Within r²SCAN, monoclinic Li2Mg2TlGaO6 in C2, #5 is found to have a smallest first-neighbour distance of lithium of 2.078 Å and a maximum distance from Li to its first-shell neighbors of 2.325 Å. monoclinic NaLiH4O2BrI in Pm, #6 was studied in r²SCAN, where its smallest first-neighbour distance of lithium equals 1.980 Å and its maximum distance from Li to its first-shell neighbors equals 2.008 Å. Within r²SCAN, monoclinic Li2ThSnSe4 in P2/m, #10 is found to have a smallest first-neighbour distance of lithium of 2.851 Å and a maximum distance from Li to its first-shell neighbors of 2.958 Å.